DFT results

Task: estimate the RPA+rSE@PBEsol//r²SCAN+rVV10 result for SiMe3(OMe) adsorbed on Si(100)-(2×1), with one H on each dimer atom (coverage 0.85 per nm², intact) (remark: not checked against measurements).
Answer: binding energy to the surface (negative if bound) -0.34 eV

Task: estimate the HSE06 on r²SCAN geometries result for an O atom (bonded to 2 In and 2 Zn; 3.15 Å from the defect) at interstitial H (charge -1; as H on metal; nearest metals Zn at 1.7 Å, Zn at 1.7 Å, In at 3.0 Å, In at 3.2 Å and Ga at 3.3 Å) in amorphous In-Ga-Zn oxide (In:Ga:Zn = 3:1:2) (remark: such values missed their lab check; a learned potential made the glass; the structure isn't a minimum in HSE06; usually not the lowest form at this charge; includes a lasting rearrangement of the glass).
Answer: nuclear quadrupole coupling constant C_Q of ¹⁷O -2.23 MHz

Q: What does HSE06-D3(BJ)//r²SCAN+rVV10 with a ωB97M-V cluster correction give for the etch step (*Ge)GeCl3 + Cl(g) → *Ge• + GeCl4(g) (Cl• breaking the last Ge-Ge back bond; once the site has reacted with 2 Cl2) on (2×1) Ge(100) with Cl on every dimer atom, one each (1.28 nm² surface cell) (remark: not checked against measurements; includes the strain of a crowded layer; without the halogen atom's spin-orbit coupling)?
A: The adsorption energy of the reactant in the initial state, negative when bound is -0.24 eV.

Q: What does r²SCAN with semicore states give for a-InGaZnO (In:Ga:Zn = 5:1:6) (defect-free) (remark: such values missed their lab check; a learned potential made the glass)?
A: The ¹⁷O NMR quadrupolar coupling C_Q (mean absolute value, averaged over 4 melt-quench models) is 2.89 MHz, the lowest per-sample mean magnitude of the ¹⁷O nuclear quadrupole coupling constant C_Q across 4 quenched samples is 2.65 MHz, the upper end of the range of mean ¹⁷O C_Q magnitudes across 4 quenched samples is 3.05 MHz, the scatter (1σ) of the mean size of the quadrupole coupling C_Q of ¹⁷O (over 4 quenched samples) is 0.18 MHz, the mean size of the quadrupole coupling C_Q of ⁶⁷Zn (mean over 4 quenched samples) is 21.2 MHz and the mean size of the quadrupole coupling C_Q of ⁶⁷Zn (lowest of 4 quenched samples) is 20.7 MHz.

Q: What does r²SCAN give for Co substituting for Al at the (211) twin boundary in θ-CuAl2 (substituting for Al 0.8 Å from the boundary plane, one solute atom per 0.74 nm²) (remark: not checked against measurements; the solute relaxes over 1 Å off that site)?
A: The solute binding energy relative to a substitutional site in bulk CuAl2, negative if bound is -0.68 eV.

Task: estimate the optB86b-vdW on r²SCAN geometries result for aluminum diffusion via vacancies in hexagonal tantalum diboride in P6/mmm, No. 191 (replacing tantalum, with a tantalum-site vacancy as its partner) (remark: not checked against measurements; activation energies built on it missed their lab check).
Answer: migration barrier within the (001) plane 5.04 eV, upper bound on the migration barrier for three-dimensional diffusion 7.80 eV and E_saddle,max (solute hops) − E_min (solute–vacancy pair) 1.18 eV

Task: estimate the HISS result for a Ge dangling bond with two Ge and one Si back-bond near the SiO2/Si0.25Ge0.75(001) interface, the Si0.25Ge0.75 relaxed (0.5 Å into the Si0.25Ge0.75 from interface 2, total charge +1, reaction: Ge-H + H in a bond of the channel → bare Ge + H2) (remark: one path at one site in one model; the reactants have a lower arrangement; the same calculation in HSE06 missed its lab check).
Answer: forward activation energy 1.09 eV and energy of the final state relative to the initial state 0.30 eV

Task: estimate the r²SCAN result for an O atom (bonded to 1 In and 3 Zn; 3.38 Å from the defect) at interstitial H (charge -1; as a hydroxyl; nearest metals Zn at 2.2 Å, Zn at 2.4 Å, Zn at 2.4 Å, Ga at 2.6 Å and In at 2.9 Å) in a-InGaZnO (In:Ga:Zn = 1:1:4) (remark: such values missed their lab check; a learned potential made the glass; it may ionize in a larger cell; metals trap two of the electrons, and in HSE06 such forms are almost never as stable as charge +1; the sign means little, as η is near 1).
Answer: nuclear quadrupole coupling constant C_Q of ¹⁷O 2.95 MHz and quadrupolar asymmetry 0.96

Task: estimate the r²SCAN + T-matrix and Boltzmann transport result for the point defect N_O in monoclinic hafnium oxide (threefold-coordinated O site, -1 charge state, free-carrier scattering neglected, directionally averaged) (remark: this method missed its lab check on dopants that give free carriers; the defect's scattering is probably a little low; the host's anharmonic force constants fit less well than usual).
Answer: κL at room temperature with 1 × 10¹⁷ defects/cm³ 13.0 W/m·K, lattice thermal conductivity (LTC) with 1 × 10^18 defects/cm^3 at room temperature 13.0 W/m·K, 300 K lattice thermal conductivity at a defect density of 1E19 cm-3 13.0 W/m·K, κ_latt(300 K) at a defect concentration of 1×10²⁰ cm⁻³ 12.7 W/m·K and κL at room temperature with 1 × 10²¹ defects/cm³ 10.7 W/m·K

Q: What does HSE06-D3(BJ)//r²SCAN+rVV10 give for the reaction OH* + tBuCOOH → O2CtBu* + H2O (tBuCOOH = pivalic acid) on methylated amorphous SiO2 (a model of SiOCH), with 2.8 Si-CH3 and 1.4 OH per nm² (1.45 nm² cell) (remark: r2SCAN+rVV10 missed its lab check on barriers; one patch of a glass that a learned potential made; the slab may have a lower form)?
A: The reaction barrier from the adsorbed state is 1.07 eV and the ΔE‡ relative to the separated reactants is 0.15 eV.

Q: What does rev-vdW-DF2 give for subsurface nitrogen occupying an interstitial position in Si-terminated TaSi2(10-12) (1.0 N atoms/nm², lowest-energy site within 2.15 Å below the surface)?
A: The N vib. freq. (fixed host, min. of 3 modes) is 373 cm-1, the ν_mid(N) (middle of 3 modes, fixed host) is 413 cm-1 and the frozen-host frequency of the hardest of the three vibrational modes of the nitrogen atom is 737 cm-1.

Task: estimate the CCSD(T)//ωB97X-D3(BJ) result for ion-pair production in the gas phase (e + LaH2(NH2) → LaH(NH2)⁺ + H⁻ + e) (remark: not checked against measurements).
Answer: 0 K thermochemical limit for the reaction 7.38 eV

Q: What does HSE06 on r²SCAN geometries give for an O atom (neighbours Ga at 1.87 Å (which has 4 O), Ga at 1.98 Å (5 O), Ga at 2.10 Å (6 O); 3.21 Å from the defect) at an O vacancy (charge +1; the missing O was bonded to 3 Ga; nearest metals Ga at 1.9 Å, Ga at 2.4 Å, Ga at 3.0 Å, Ga at 3.2 Å and Ga at 3.7 Å) in amorphous form of Ga2O3 (remark: a learned potential made the glass; this form is never the stable one in HSE06)?
A: The s-like net spin within the atom's PAW radius is 0.006 electrons and the p contribution to the atom's net spin in its projector augmented-wave (PAW) sphere is 0.039 electrons.

Q: What does HISS give for Cl occupying the oxygen site in a-InGaZnO4 (O site with Ga–O = 1.92 Å and Zn–O = 1.94, 1.99, 2.06 Å before defect formation) (remark: a learned potential made the glass; not checked against measurements; one site in one model)?
A: The O vacancy filling energy relative to ½Cl2 (q = 0 empty, q = +1 filled, EF at the CBM, negative if exothermic) is -2.42 eV and the O vacancy filling energy relative to ½Cl2 (q = +2 empty, q = +1 filled, EF at the CBM, negative if exothermic) is -3.57 eV.

Task: estimate the r²SCAN+rVV10 result for the reaction Si-CH3 + H2O → Si-OH + CH4 of one molecule with one Si-CH3 bond in amorphous SiC:H dielectric whose H atomic fraction is 42% (represented by Si40C44H60) (at one 1.89 Å bond picked for a low product, with the attacked Si bonded to 3 C and 1 Si, and the leaving C to 3 H and 1 Si at angles of 107°, 107° and 119° to the bond) (remark: not checked against measurements; the glass is a bond-switching model).
Answer: energy of the pre-reaction complex relative to the gas-phase molecule and the bare glass 0.44 eV

Q: What does r²SCAN+rVV10//rev-vdW-DF2 give for F loss from adsorbed Mo(NH)F to give Mo(NH)* and F* on β-Mo2N(001) with Mo/N termination (remark: the same calculation in rev-vdW-DF2 missed its lab check)?
A: The activation energy from the adsorbed reactant is 1.31 eV.